First-principles data

a mean-field microkinetic model on optB88-vdW//rev-vdW-DF2 (worse than guessing on published processes) gives thermal ALD of Mo on Mo(110) from MoCp(CO)2(NO), then chd (doses: 10 Pa for 2 s then 100 Pa for 10 s, with 5 s purges, chd: 1,3-cyclohexadiene) (remark: this model missed its lab check; the model has no sink for the precursor's carbon, so any that stays limits growth; no growth of Mo, with solid C favoured; that may be false, as this functional puts deposition too far uphill) a net growth per cycle (GPC) of Mo at 100 °C of 0.00 atoms/nm², a net growth per cycle (GPC) of Mo at 200 °C of 0.00 atoms/nm², a net growth per cycle (GPC) of Mo at 300 °C of 0.00 atoms/nm² and a net growth per cycle (GPC) of Mo at 400 °C of 0.00 atoms/nm².